Calculated properties

With DFT (r2SCAN), we obtain for cubic calcium fluoride a bulk over shear modulus of 2.03, a longitudinal sound speed of 6.79 km/s, a transverse sound speed of 3.70 km/s, a mean sound speed of 4.13 km/s, a Debye temperature of 517 K and a minimum lattice thermal conductivity of 1.4 W/(m K). In the lab, it shows a longitudinal speed of sound of 6.667 km/s (fluorite, 298 K, Hill average of single-crystal constants, pulse ultrasonic), a transverse speed of sound of 3.665 km/s (fluorite, 295.5 K, Hill average of single-crystal constants, pulse ultrasonic) and a Debye temperature of 474 K (fluorite, calorimetric).